Computed values

According to DFT (LDA), 1T-SnSe2 (remark: doubtful: it relaxed to a cell whose proportions differ from the given one's by over 8%) has a density of states within about 0.2 eV of the Fermi level of 0.126 states/eV per atom, a shear modulus (Hill average) of 20.13 GPa, a Young's modulus (Hill average) of 52.91 GPa, a Poisson's ratio (Hill average) of 0.314, a longitudinal speed of sound in a polycrystal of 3.443 km/s and a transverse speed of sound in a polycrystal of 1.792 km/s.
According to vdW-DF-C09, RhIrBaO6 (No. 149) (remark: doubtful: the average over energy may be far from the value at the Fermi level itself, and can even change the other way) has a density of states within about 0.2 eV of the Fermi level of 0.668 states/eV per atom.